Computed values

r2SCAN+rVV10 gives (P, N)-codoped TiO₂ in the α-PbO₂ structure (2 P_Ti + 2 N_O in 8 f.u.) (most stable of the configurations tested, unstressed, P21 space group) (remark: not checked against measurements; the α-PbO2-type cell is probably only metastable; the α-PbO2-type cell's phonons weren't tested) a shortest lattice constant of 4.666 Å, a middle lattice constant of 5.001 Å, a longest lattice constant of 5.479 Å, a volume per formula unit of 31.91 Å³ and a largest displacement from an ideal site of 0.76 Å.

harmonic transition-state theory on r2SCAN+rVV10//rev-vdW-DF2 gives the reaction dmpd* → CH3C(CH2)CC(CH2)CH3* + H* on Ru(10-11) (dmpd: 2,4-dimethylpentadienyl) (remark: the same calculation in rev-vdW-DF2 missed its lab check on barriers) a log10 of the forward rate constant in s⁻¹ (200 °C) of 10.9, a log10 of the forward rate constant in s⁻¹ (300 °C) of 11.4, a log10 of the forward rate constant in s⁻¹ (400 °C) of 11.7 and a log10 of the backward rate constant in s⁻¹ (300 °C, per site at unit coverages) of 6.1.

r2SCAN+rVV10 predicts that one Au atom on defect-free freestanding single-layer 1T-HfSe₂ (adsorbed state, relaxed) (remark: the spin state depends on the k-mesh) has a Hirshfeld moment of Au of 0.02 μB and a net spin moment of 1 μB.

r2SCAN with half a core hole predicts that an O atom (neighbours Ga at 1.78 Å (which has 4 O), Zn at 2.03 Å (4 O), In at 2.07 Å (4 O)) in amorphous InGaZnO4 of low density (4.75 g/cm³) (defect-free, quenched sample 3, 1 eV broadening, energy scale calibrated to ZnO's measured peak) (remark: not checked against measurements; a learned potential made the glass) has a peak cross-section of the O K-edge absorption (1st of 4 peaks) of 0.64 Mb, a peak cross-section of the O K-edge absorption (2nd of 4 peaks) of 1.18 Mb, a peak cross-section of the O K-edge absorption (3rd of 4 peaks) of 1.15 Mb and a peak cross-section of the O K-edge absorption (4th of 4 peaks) of 0.61 Mb.

DD-RSH-CAM gives Sb on As's site in alpha-As2Te3 [C2/m] (on the 4i site with 3 Te neighbours at a mean 2.67 Å) (remark: this method missed its lab check) an only stable charge of 0.00 e.

PBE0-D3(BJ) gives the gas-phase reaction Hf(vinyl)Cl3 → HfHCl3 + C2H2 a magnitude of the transition state's imaginary frequency of 147 cm-1, a C-H distance in the transition state (breaking bond) of 2.017 Å, a Hf-C distance in the transition state (breaking bond) of 2.498 Å and a Hf-H distance in the transition state (forming bond) of 1.832 Å.

transition-state theory on HSE06-D3(BJ)//r2SCAN+rVV10 with a ωB97M-V cluster correction gives the reaction F* + H* → HF(g) (recombinative desorption) at the two atoms of one dimer (Si-F and Ge-H) on otherwise H-terminated Si(001)-(2×1) (2.36 nm² supercell) (remark: r2SCAN+rVV10 missed its lab check on barriers; the products lie above the transition state) a log10 of the rate constant of crossing the barrier in s⁻¹ (400 °C) of -6.4, a log10 of the rate constant of crossing the barrier in s⁻¹ (600 °C) of -1.9, a log10 of the rate constant of crossing the barrier in s⁻¹ (800 °C) of 1.0 and a log10 of the rate constant of crossing the barrier in s⁻¹ (1000 °C) of 2.9.

r2SCAN+rVV10 predicts that a surface O atom (bonded to Si, and to Ru of the adsorbate; accepting an H bond from O; 0.4 Å below the adsorbate-free surface's top heavy atom) beside the adsorbed product of the step O-H* + RuCpEt(CO)2 → O-Ru(C5H5)(CO)2* + C2H6 on low-cristobalite SiO₂ (101) facet terminated by single silanols at 4.9/nm² (adsorption density 0.61 nm⁻²) (remark: the product may have lower forms) has a bond length O-Si of 1.60 Å, a bond length O-Ru (to the adsorbate) of 2.08 Å and a hydrogen-bond length from H to its acceptor (accepted from O) of 2.03 Å.

LAK on r2SCAN geometries gives a Ga atom (bonded to 4 O; to 5 O without the defect; 2.92 Å from the defect) at an O vacancy (charge +2; the missing O was bonded to 3 In and 1 Ga; nearest metals In at 2.0 Å, In at 2.4 Å, In at 2.7 Å, Ga at 2.9 Å and In at 3.2 Å) in amorphous mixed oxide of indium, gallium and zinc in the atomic proportions 4:2:3 (remark: such values missed their lab check; a learned potential made the glass; the sign means little, as η is near 1) a quadrupole coupling C_Q of ⁷¹Ga of -14.3 MHz.

HISS predicts that interstitial H near the a-SiO₂/a-InGaZnO₄ interface in structure model 2 (amorphous InGaZnO₄ layer, 0.6 Å away from interface 1, bonded to 1 oxygen when the charge is +1, and to 1 indium and 1 zinc when it is -1) (remark: one site in one model; one charge is only metastable; the glass itself may hold the carrier; includes a wider rearrangement of the stack; the same calculation in HSE06 missed its lab check) has a transition level above valence band of amorphous InGaZnO4 (+1/-1) of 3.77 eV.

B2GP-PLYP-D3(BJ)//ωB97X-D3(BJ) predicts that gas-phase MoOF fragmenting into MoO and atomic fluorine (remark: not checked against measurements) has a bond dissociation energy at 0 K of 6.05 eV.

rev-vdW-DF2 gives the elementary step CH₃N* + * → CH₂N* + H* on Mo(321) (remark: not checked against measurements) a reaction energy (each species adsorbed separately) of -0.59 eV.

r2SCAN meta-GGA gives an O atom (bonded to 3 In and 1 Ga; 2.88 Å from the defect) at an O vacancy holding one H (charge -1; as H on metal; the missing O was bonded to 3 In and 1 Zn; nearest metals In at 1.7 Å, In at 2.0 Å, In at 2.3 Å, In at 3.5 Å and In at 3.9 Å) in amorphous mixed oxide of indium, gallium and zinc in the atomic proportions 10:1:1 (remark: such values missed their lab check; a learned potential made the glass; it may ionize in a larger cell; metals trap two of the electrons, and in HSE06 such forms are almost never as stable as charge +1) a quadrupole coupling C_Q of ¹⁷O of -3.21 MHz and a field-gradient asymmetry η of 0.56.

r2SCAN meta-GGA gives an In atom (bonded to 5 O at 2.07 to 2.23 Å) in amorphous ternary oxide containing indium and zinc in a mole ratio of 5 to 1 (sample 2, generated by quenching, no defect introduced) (remark: such values missed their lab check, which had only other elements; a learned potential made the glass) a quadrupole coupling C_Q of ¹¹⁵In of 144 MHz and a field-gradient asymmetry η of 0.35.

r2SCAN meta-GGA predicts that an O atom (bonded to 1 In, 1 Ga and 1 Zn; 2.88 Å from the defect) at an O vacancy (charge +2; the missing O was bonded to 1 In, 1 Ga and 2 Zn; nearest metals Zn at 2.3 Å, In at 2.7 Å, Zn at 2.7 Å, Ga at 2.9 Å and Ga at 3.3 Å) in amorphous mixed oxide of indium, gallium and zinc in the atomic proportions 3:1:2 (remark: such values missed their lab check; a learned potential made the glass) has a quadrupole coupling C_Q of ¹⁷O of 3.55 MHz and a field-gradient asymmetry η of 0.81.

r2SCAN ΔSCF on r2SCAN+rVV10 geometries predicts that a P atom (in ClP; bonded to Cl, and to 3 Ir of the surface) of reacted PCl3 (split into ClP (on Ir) and 2 × Cl (on Ir)) on pristine Ir(111) (adsorption density 0.98 nm⁻²) (remark: not checked against measurements; other products may be lower) has a core-level P 2p3/2 binding-energy shift (relative to P bonded to 3 Cl in gaseous PCl3, after adding the adsorbate-free surface's work function) of -4.19 eV, an initial-state part of the P 2p3/2 shift (relative to P bonded to 3 Cl in gaseous PCl3, after adding the adsorbate-free surface's work function) of -0.54 eV and a final-state (screening) part of the P 2p3/2 shift (relative to P bonded to 3 Cl in gaseous PCl3, after adding the adsorbate-free surface's work function) of -3.65 eV.